{"formula": "low-density a-InGaZnO₄ (ρ = 5.53 g/cm³)", "case": "O atom (bonded to 3 In and 1 Ga at 1.81 to 2.38 Å), defect-free, quenched sample 3", "xc": "LAK on r2SCAN geometries", "remark": "such values missed their lab check; a learned potential made the glass", "oxygen-17 quadrupolar coupling C_Q [MHz]": -3.58}